Simulation summary

According to OFR2, Fr2LuAgI5Br (space group I4mm) has a hole conductivity effective mass (directional harmonic mean) of 0.555 mₑ and a mixing enthalpy with respect to Fm3̄m Fr₂LuAgBr₆ and Fm3̄m Fr₂LuAgI₆ of 4.002 meV/atom.

At the PBEsol+D3 level, LaFI₂ (space group P6₃/mmc, #194) shows a hole conductivity effective mass (directional harmonic mean) of 0.664 mₑ, a GH of 17.97 GPa, an E_VRH of 45.45 GPa, a c11 of 89.09 GPa and a c12 of 37.28 GPa.

According to r²SCAN, PbCd₃TeSSe₂ (space group Cm, #8) has a hole conductivity effective mass (directional harmonic mean) of 0.762 mₑ.

According to vdW-DF3-opt2, RbBaHgSb (space group F4̄3m, #216) has a hole conductivity effective mass (directional harmonic mean) of 0.409 mₑ, a GH of 15.37 GPa, an E_VRH of 38.15 GPa, a c11 of 40.37 GPa and a c12 of 16.65 GPa.

According to r²SCAN, AgCa2GaTe4 (space group I-42m) has a hole conductivity effective mass (directional harmonic mean) of 2.329 mₑ.

According to LDA, ordered Mg₀.₂₅Cd₀.₂₅Zn₀.₅Se (space group Amm2, #38) has a hole conductivity effective mass (directional harmonic mean) of 0.263 mₑ.

According to LDA, CuAgAl2S2Se2 (space group P1) has a hole conductivity effective mass (directional harmonic mean) of 0.498 mₑ.

At the PBEsol level, KLiZnSe₂ (space group I4̄m2, #119) shows a hole conductivity effective mass (directional harmonic mean) of 0.866 mₑ, a GH of 15.97 GPa, an E_VRH of 40.61 GPa, a c11 of 72.87 GPa and a c12 of 8.59 GPa.

At the WC level, CuYTe₂ (space group R3m, #160) (remark: doubtful: the gap is so narrow that the bands may be inverted) shows a hole conductivity effective mass (directional harmonic mean) of 0.309 mₑ.

According to PBEsol, KRhSe₂ (space group P3̄m1, #164) has a hole conductivity effective mass (directional harmonic mean) of 1.293 mₑ, a GH of 30.92 GPa, an E_VRH of 78.87 GPa, a c11 of 114.9 GPa and a c12 of 42.82 GPa.

At the PBEsol level, Li₂GaVO₄ (space group I4̄, #82) (remark: doubtful) shows a hole conductivity effective mass (directional harmonic mean) of 4.426 mₑ.

According to PBEsol, NaPbSeI (space group R3m, #160) has a hole conductivity effective mass (directional harmonic mean) of 0.812 mₑ, a GH of 13.85 GPa, an E_VRH of 35.61 GPa, a c11 of 48.41 GPa and a c12 of 17.51 GPa.

According to AK13, ordered SbScSe₀.₅S₁.₅Te (space group Cm, #8) has a hole conductivity effective mass (directional harmonic mean) of 0.733 mₑ.

At the r²SCAN level, LiAg₄Cl₅ (space group I4/m, #87) (remark: doubtful) shows a hole conductivity effective mass (directional harmonic mean) of 1.187 mₑ.

According to r²SCAN, AgMgZnGaS4 (space group I-4) has a hole conductivity effective mass (directional harmonic mean) of 0.737 mₑ, a frequency of the highest optical mode at Γ in the computed cell of 356.4 cm-1 and a mixing enthalpy with respect to I4̄2m AgZn₂GaS₄ and I4̄2m AgMg₂GaS₄ of 0.126 meV/atom.

At the PBEsol level, Mg₃AsCl₃ (space group Pm3̄m, #221) (remark: doubtful) shows a hole conductivity effective mass (directional harmonic mean) of 0.607 mₑ.